Computed values

Ca₃Pd₂In₉ (space group Immm, no. 71) by DFT-r2SCAN → optical absorption per unit volume of a small spherical particle in water between 400 and 700 nm 14 μm²/μm³, optical absorption per unit volume of a small spherical particle in water between 700 and 1350 nm 4.0 μm²/μm³
Mg₈PdPt₂ (space group Immm, no. 71) by DFT-r2SCAN → optical absorption per unit volume of a small spherical particle in water between 400 and 700 nm 25 μm²/μm³, optical absorption per unit volume of a small spherical particle in water between 700 and 1350 nm 2.9 μm²/μm³
La₂Pt₄Sb₃As (space group P-4m2, no. 115) by DFT-r2SCAN → optical absorption per unit volume of a small spherical particle in water between 400 and 700 nm 17 μm²/μm³, optical absorption per unit volume of a small spherical particle in water between 700 and 1350 nm 7.1 μm²/μm³
CsInGe (space group P4/nmm, no. 129) by DFT-r2SCAN → optical absorption per unit volume of a small spherical particle in water between 400 and 700 nm 13 μm²/μm³, optical absorption per unit volume of a small spherical particle in water between 700 and 1350 nm 3.5 μm²/μm³
Pd₉PtSn₂ (space group P4/mmm, no. 123) by DFT-r2SCAN → optical absorption per unit volume of a small spherical particle in water between 400 and 700 nm 16 μm²/μm³, optical absorption per unit volume of a small spherical particle in water between 700 and 1350 nm 3.8 μm²/μm³
Y4SnS2 (space group Cmcm) by r²SCAN+rVV10 → optical absorption per unit volume of a small spherical particle in water between 400 and 700 nm 19 μm²/μm³, optical absorption per unit volume of a small spherical particle in water between 700 and 1350 nm 9.4 μm²/μm³
TaGeSi (space group P4/nmm, no. 129) by DFT-r2SCAN → optical absorption per unit volume of a small spherical particle in water between 400 and 700 nm 7.2 μm²/μm³, optical absorption per unit volume of a small spherical particle in water between 700 and 1350 nm 7.1 μm²/μm³
Cs₃Hg₂CdBr₉ (space group P-3m1, no. 164) by r²SCAN+rVV10 → optical absorption per unit volume of a small spherical particle in water between 400 and 700 nm 4.9 μm²/μm³, optical absorption per unit volume of a small spherical particle in water between 700 and 1350 nm 2.5 μm²/μm³
PrNi₂Sn₂ (space group I4/mmm, no. 139) by DFT-r2SCAN → optical absorption per unit volume of a small spherical particle in water between 400 and 700 nm 16 μm²/μm³, optical absorption per unit volume of a small spherical particle in water between 700 and 1350 nm 12 μm²/μm³
As₈Se₃ (space group R-3m, no. 166) by r²SCAN+rVV10 → optical absorption per unit volume of a small spherical particle in water between 400 and 700 nm 6.9 μm²/μm³, optical absorption per unit volume of a small spherical particle in water between 700 and 1350 nm 2.3 μm²/μm³
BaScO3 (space group Pm-3m) by DFT-r2SCAN → optical absorption per unit volume of a small spherical particle in water between 400 and 700 nm 7.1 μm²/μm³, optical absorption per unit volume of a small spherical particle in water between 700 and 1350 nm 30 μm²/μm³
SrAg₂In₂ (space group I4/mmm, no. 139) by DFT-r2SCAN → optical absorption per unit volume of a small spherical particle in water between 400 and 700 nm 24 μm²/μm³, optical absorption per unit volume of a small spherical particle in water between 700 and 1350 nm 4.9 μm²/μm³